- monolayer PtSe2 on a polar monolayer of α-In2Se3-type Ga2Se3, 1×1 on 1×1 cells, the polar layer strained to fit, as the polar layer's dipole switches from away from PtSe2 to toward it: rev-vdW-DF2 (remark: not checked against measurements) energy change per unit area 1.98 meV/Å^2, change in the electrostatic potential jump across the slab (upper minus lower vacuum) 2.137 V, change in the average electrostatic potential at the PtSe₂ atoms relative to that at the polar-layer atoms 1.000 V